First-principles data

Compound, Space group, System, Theory, Remark, Surface energy [J m⁻²]
(110)-oriented Au₅Co₄ surface, "I4/mmm, no. 139", -, DFT (r2SCAN), perhaps lowered by a distortion, 1.1
(001)-oriented Au₅Sc₄La surface, "P4/mmm, no. 123", -, r2SCAN+rVV10, -, 1.4
Cd3Bi4Sb2, P-1, (02-1) surface, r2SCAN+rVV10, -, 0.5
SnNb2O6, C2/c, (31-1) surface, DFT (r2SCAN), -, 0.7
(110)-oriented HgCu₂GeTeS₃ surface, "Cm, no. 8", -, DFT (r2SCAN), -, 0.3
(1-10)-oriented Hf₃Sr₄GeO₁₂ surface, "P-1, no. 2", -, DFT (r2SCAN), -, 1.3
(110)-oriented Zn₉Pt₂Y surface, "I4₁/amd, no. 141", -, DFT (r2SCAN), -, 1.1
(0001)-oriented DyNd surface, "R3m, no. 160", -, r2SCAN+rVV10, -, 0.9
Sc2BiTe, Pbcm, (011) surface, DFT-PBEsol, -, 0.8
(010)-oriented AsTeS₂ surface, "P1, no. 1", -, DFT (r2SCAN), -, 0.0
(111)-oriented Ir₂Cd₂O₇ surface, "Fd-3m, no. 227", -, r2SCAN+rVV10, -, 1.6
(01-1)-oriented Ga₇CuSi₈O₂₈ surface, "P1, no. 1", -, DFT (r2SCAN), -, 1.3
(001)-oriented ordered AgTa₀.₅Nb₀.₅O₃ surface, "P4/mmm, no. 123", -, DFT (r2SCAN), may be polar, 1.5
Sm3Rh2Ge3, Cmcm, (001) surface, DFT (r2SCAN), -, 1.1
(011)-oriented Fe₄Mn surface, "Fmmm, no. 69", -, DFT (r2SCAN), -, 2.2
NaSH (sodium bisulfide), "P2₁/m, no. 11", (111) slab, r2SCAN+rVV10, -, 0.3
(210)-oriented GaNi₂O₄ surface, "Fd-3m, no. 227", -, DFT (r2SCAN), -, 1.6
(100)-oriented BeCdSe₂ surface, "P-4m2, no. 115", -, r2SCAN+rVV10, -, 0.5
(100)-oriented La₅Ge₄ surface, "Pnma, no. 62", -, DFT (r2SCAN), -, 0.9
(10-11)-oriented Pt₈BaK₃ surface, "R3m, no. 160", -, DFT (r2SCAN), -, 1.1
(010)-oriented CaB₂C₆ surface, "Fmm2, no. 42", -, r2SCAN+rVV10, -, 1.1
(211)-oriented Al₈Fe₄Th surface, "I4/mmm, no. 139", -, DFT (r2SCAN), -, 1.8
SeF₆ (selenium(VI) fluoride), "R-3, no. 148", (20-25) slab, r2SCAN+rVV10, -, 0.1
(331)-oriented NiCo₇Si₁₆ surface, "Fm-3m, no. 225", spin polarisation off, DFT (r2SCAN), -, 1.9